crystal  space group  case  functional  calculated energy band gap [eV]  experiment
NaZnVO4  No. 82  -  DFT-HSE06  4.89  -
LaBiO2Se  No. 38  non-spin-polarized  DFT-r2SCAN  1.34  -
CaSc3O4  No. 221  -  DFT-r2SCAN  0.00  -
Cs2TlBiI6  No. 148  -  DFT-HSE06  2.11  -
TaNb2N5  No. 63  -  DFT-r2SCAN  1.15  -
CrVO4-type InPO4  Cmcm  -  DFT-r2SCAN  3.31  band gap = 4.5 eV (orthorhombic)
RaSn2P2  No. 62  -  DFT-HSE06  0.00  -
ordered Mg0.5Hg0.5Se  No. 122  -  DFT-HSE06  1.69  -